Simulation summary

With transition-state theory on ωB97M-V//r2SCAN+rVV10, we obtain for the reaction [C2H4S2]H* + HfCl4 → [C2H4S2]HfCl3* + HCl at a full inhibitor layer of 1,2-ethanedithiol (bound by ethanedithiol + OH* → C2H5S2* + H2O; 3.3 per nm²), less one molecule per cell, on amorphous HfO2 with 6.7 OH per 100 Å² of surface (1.19 nm² cell, gas at 10 Pa) (remark: not checked against measurements; one patch of a glass that a learned potential made; with estimated vibrations) a log10 of the site-normalized net reaction rate in s⁻¹ at 150 °C, with competing channels neglected of -3.2, a log10 of the site-normalized net reaction rate in s⁻¹ at 250 °C, with competing channels neglected of 0.0 and a log10 of the site-normalized net reaction rate in s⁻¹ at 350 °C, with competing channels neglected of 1.2.

Calculations on the reaction O-[C3H9Si]* + TiI4 → O-TiI3* + [C3H9Si]I at a full inhibitor layer of (dimethylamino)trimethylsilane (bound by SiMe3(NMe2) + H* → SiC3H9* + C2H7N; 2.8 per nm²) on amorphous SiO2 with 4.1 OH per 100 Å² of surface (1.45 nm² cell, gas at 10 Pa) with transition-state theory on optB88-vdW//r2SCAN+rVV10 (remark: not checked against measurements; one patch of a glass that a learned potential made; the slab has a lower form; with estimated vibrations) yield a log10 of the site-normalized net reaction rate in s⁻¹ at 250 °C, with competing channels neglected of -19.1, a log10 of the site-normalized net reaction rate in s⁻¹ at 400 °C, with competing channels neglected of -15.3 and a log10 of the site-normalized net reaction rate in s⁻¹ at 550 °C, with competing channels neglected of -12.9.